Calculated properties

rhombohedral Zr2N (No. 166)
functional: r2SCAN meta-GGA
unscreened Drude plasma energy: 3.56 eV
smallest principal Drude plasma energy ħω_p: 2.30 eV
energy of the lowest plasmon mode: 14.85 eV
−Re(ε)/Im(ε) at a wavelength of 633 nm: 0.00
opaque-surface solar absorptance α_sol: 47 %
luminous transmittance of a 10 nm thick film: 30 %

Zr3IrAu2Al3 (P-62m)
functional: r2SCAN meta-GGA
unscreened Drude plasma energy: 2.68 eV
smallest principal Drude plasma energy ħω_p: 2.06 eV
energy of the lowest plasmon mode: 15.78 eV
opaque-surface solar absorptance α_sol: 47 %
luminous transmittance of a 10 nm thick film: 24 %
hyperbolic bandwidth: 0.00 eV

trigonal La3Bi2Se (No. 164)
functional: r2SCAN+rVV10
unscreened Drude plasma energy: 2.79 eV
smallest principal Drude plasma energy ħω_p: 2.15 eV
energy of the lowest plasmon mode: 11.20 eV
opaque-surface solar absorptance α_sol: 64 %
luminous transmittance of a 10 nm thick film: 40 %
hyperbolic bandwidth: 0.00 eV

Rh3IrPt4 (I4/mmm)
functional: r2SCAN meta-GGA
unscreened Drude plasma energy: 7.78 eV
smallest principal Drude plasma energy ħω_p: 7.73 eV
−Re(ε)/Im(ε) at a wavelength of 633 nm: 1.1
opaque-surface solar absorptance α_sol: 18 %
luminous transmittance of a 10 nm thick film: 13 %
hyperbolic bandwidth: 0.00 eV

cubic Mg2AgAu (No. 225)
functional: r2SCAN meta-GGA
unscreened Drude plasma energy: 8.34 eV
energy of the lowest plasmon mode: 7.84 eV
−Re(ε)/Im(ε) at a wavelength of 633 nm: 0.65
opaque-surface solar absorptance α_sol: 18 %
luminous transmittance of a 10 nm thick film: 19 %
average imaginary part of the interband relative permittivity (800–2500 nm): 19

Ca2CuZn (R3m)
functional: r2SCAN+rVV10
unscreened Drude plasma energy: 5.18 eV
smallest principal Drude plasma energy ħω_p: 4.88 eV
energy of the lowest plasmon mode: 10.10 eV
−Re(ε)/Im(ε) at a wavelength of 633 nm: 2.1
opaque-surface solar absorptance α_sol: 23 %
luminous transmittance of a 10 nm thick film: 57 %

monoclinic TiVWMo3 (No. 11)
functional: r2SCAN meta-GGA
unscreened Drude plasma energy: 5.48 eV
smallest principal Drude plasma energy ħω_p: 4.73 eV
energy of the lowest plasmon mode: 11.30 eV
−Re(ε)/Im(ε) at a wavelength of 633 nm: 0.08
opaque-surface solar absorptance α_sol: 34 %
luminous transmittance of a 10 nm thick film: 16 %

orthorhombic Ti5B6 (No. 65)
functional: r2SCAN meta-GGA
unscreened Drude plasma energy: 3.95 eV
smallest principal Drude plasma energy ħω_p: 2.65 eV
energy of the lowest plasmon mode: 21.55 eV
opaque-surface solar absorptance α_sol: 48 %
luminous transmittance of a 10 nm thick film: 26 %
hyperbolic bandwidth: 0.00 eV

orthorhombic SrY3S4 (No. 65)
functional: r2SCAN meta-GGA
unscreened Drude plasma energy: 5.03 eV
smallest principal Drude plasma energy ħω_p: 4.83 eV
energy of the lowest plasmon mode: 2.63 eV
width of the transparency window above the plasmon: 1.30 eV
−Re(ε)/Im(ε) at a wavelength of 633 nm: 3.1
opaque-surface solar absorptance α_sol: 30 %

tetragonal Ti3Co2Ag (No. 123)
functional: r2SCAN meta-GGA
unscreened Drude plasma energy: 3.80 eV
smallest principal Drude plasma energy ħω_p: 2.95 eV
energy of the lowest plasmon mode: 13.77 eV
opaque-surface solar absorptance α_sol: 45 %
luminous transmittance of a 10 nm thick film: 29 %
hyperbolic bandwidth: 0.00 eV

tetragonal Ca2Pt4InAl3 (No. 115)
functional: r2SCAN meta-GGA
unscreened Drude plasma energy: 4.97 eV
smallest principal Drude plasma energy ħω_p: 3.85 eV
energy of the lowest plasmon mode: 11.12 eV
−Re(ε)/Im(ε) at a wavelength of 633 nm: 0.97
opaque-surface solar absorptance α_sol: 29 %
luminous transmittance of a 10 nm thick film: 35 %

tetragonal PrCo2Ge2 (No. 139)
functional: r2SCAN meta-GGA
unscreened Drude plasma energy: 3.41 eV
opaque-surface solar absorptance α_sol: 50 %
luminous transmittance of a 10 nm thick film: 31 %
average imaginary part of the interband relative permittivity (800–2500 nm): 23